| Crystal | Symmetry | Theory | Remark | Magnetization M [μB per atom] |
|---|---|---|---|---|
| hexagonal barium ruthenium oxide (BaRu₂O₅) | P6̄m2 | DFT (r2SCAN) | the magnetic order is undecided | 0.04 |
| Mo2C | I41/amd | DFT (r2SCAN) | - | 0.00 |
| K2NiF4-type Ca2GeO4 | I4/mmm | DFT (r2SCAN) | - | 0.00 |
| rhombohedral cobalt niobium telluride (Co₂NbTe₆) | R3m | r2SCAN+rVV10 | the magnetic order is undecided | 0.08 |
| TiSn3Sb5 | Pmmm | r2SCAN+rVV10 | - | 0.00 |
| orthorhombic Co₂Sb₂O₅ | Pbam | r2SCAN+U+rVV10 | - | 0.00 |
| tetragonal zirconium iron silicide (ZrFeSi) | P4/nmm | DFT (r2SCAN) | - | 0.79 |
| trigonal CuCd₄O(OH)₃Cl₄ | P3m1 | r2SCAN+rVV10 | - | 0.00 |
| La3CoC3 | P4/mmm | DFT-PBEsol | - | 0.00 |
| trigonal Ba₆AuScHf₂Ti₂O₁₈ | P3m1 | DFT (r2SCAN) | - | 0.00 |
| orthorhombic cobalt fluoride (CoF₂) | Pbcn | r2SCAN+rVV10 | - | 0.00 |
| triclinic CaGe₂As₂ | P1̄ | DFT (r2SCAN) | - | 0.00 |